Calculated properties

PBEsol0 predicts that a 2D form of Sc3BiSe2TeS3 (remark: doubtful: it includes the strain energy of another functional's geometry) has an energy of mixing from BiSc3Se2Te4 and BiSc3Se2S4 as such sheets of -5.583 meV/atom.